formula; functional; Mo-Br distance (reacting bond in the first reactant) [Å]; Mo-Br Mayer bond order (reacting bond in the first reactant); Hirshfeld charge on the Mo in the first reactant [e]; Ti-Cl distance (reacting bond in the second reactant) [Å]; Ti-Cl Mayer bond order (reacting bond in the second reactant); Hirshfeld charge on the Ti in the second reactant [e]
vapor-phase ligand metathesis of MoO2Br2 with TiCl4 giving MoO2BrCl and TiBrCl3; ωB97X-D3(BJ); 2.38; 1.03; 0.83; 2.16; 1.20; 0.42